With DFT-PBEsol, we obtain for orthorhombic zirconium gold boride (Zr$_2$AuB$_2$) (space group Cmmm) a ΔH$_f$ of -0.82 eV per atom.

Calculations on orthorhombic intermetallic RuNi$_5$ (space group Amm2) with DFT-PBEsol yield an average volume per atom of 11.0 A^3/atom.

Calculations on the (100) surface of BeZn3S4 (space group I-42m) (10.5 Å film) with PET-OMat-S (machine-learned potential) yield a surface energy per unit area of 1.20 J/m^2.

Calculations on hexagonal intermetallic ScPtNiGa (11$\bar{2}$0) (space group P$\bar{6}$m2) (8.3 Å thick film) with BEEF-vdW yield a work function Φ of 4.45 eV.

With vdW-DF3-opt1, we obtain for the (001) surface of BaSiSe3 (space group C2/m) (16.0 Å film) an EA of 2.86 eV.

With DFT-PBEsol, we obtain for orthorhombic gadolinium yttrium copper oxide (Gd$_3$YCu$_2$O$_8$) (space group Amm2) a ΔH$_f$ of -2.73 eV per atom.

Calculations on a sheet of Zr2TaSe5Te (space group Cm) (1 layer) with rVV10 yield a density of electronic states g(E) within roughly 0.2 eV on either side of the Fermi level of 0.430 states/eV per atom.

Calculations on a Ti$_{W}$ center (14-fold site) in β-W (x_Ti = 3.12%) with DFT-PBEsol yield a density of electronic states g(E) within roughly 0.4 eV on either side of the Fermi level of 0.451 states/eV per atom.

Calculations on a Cd$_{Cu}$ center in orthorhombic strontium lutetium copper selenide (SrLuCuSe$_3$) (space group Cmcm) (sublattice concentration 1/6) with OFR2 yield a theoretical widest band gap in the vicinity of the Fermi level of 1.300 eV and a theoretical gap between the highest occupied and lowest unoccupied levels of 0.000 eV.

Calculations on monoclinic Cl1 Na1 O2 (110) (space group C2/c) (12.9 Å thick film) with DFT-r2SCAN yield a theoretical bandgap energy of 2.95 eV.

With DFT-HSE06, we obtain for monoclinic ordered Ga$_{0.375}$Al$_{0.625}$As (space group Cm) a theoretical widest band gap in the vicinity of the Fermi level of 1.878 eV and a theoretical gap between the highest occupied and lowest unoccupied levels of 1.878 eV.

Calculations on hexagonal intermetallic Mg$_3$YZn$_3$ (0001) (space group P6$_3$/m) (4.5 Å thick film) with DFT-PBEsol yield a surface energy per unit area of 0.94 J/m^2.

With DFT-PBEsol, we obtain for a Co$_{Al}^{0}$ center (next to 8 Ru) in orthorhombic intermetallic Ru$_7$CoAl$_8$ (space group Cmmm) (relative to the pure elements, supercell of 32 atoms) a formation energy of 2.00 eV.

With DFT-r2SCAN, we obtain for a neutral Al vacancy in Zr5AlSn2 (space group C2/c) (32-atom cell, from the pure elements) a formation energy of 3.79 eV.

Calculations on a Ru$_{Si}$ center (site 3 of 3) in cubic iron silicide (Fe$_{11}$Si$_5$) (space group Pm$\bar{3}$m) (sublattice concentration 1/10) with DFT-PBEsol yield a substitutional energy of 2.58 eV.

Calculations on the (10-10) surface of PdZn5 (space group P-62m) (8.2 Å film) with DFT-HSE06 (remark: doubtful: it includes the strain energy of another functional's geometry) yield a surface energy per unit area of 0.97 J/m^2.